First-principles data

MnHf₃Se₇ [P-3, trigonal] | r2SCAN+rVV10 | mean surface energy of the equilibrium shape 0.52 J/m² | share of the equilibrium shape on its main form of face 39 % | flatness of the equilibrium shape 2.21 | elongation of the equilibrium shape 1 | sphericity of the equilibrium shape 0.84 | formation energy of a 5 nm particle -1.304 eV per atom
scheelite-type LuAsO₄ | r2SCAN meta-GGA | mean surface energy of the equilibrium shape 1.22 J/m² | share of the equilibrium shape on its main form of face 37 % | flatness of the equilibrium shape 1.34 | elongation of the equilibrium shape 1 | sphericity of the equilibrium shape 0.94 | formation energy of a 5 nm particle -2.446 eV per atom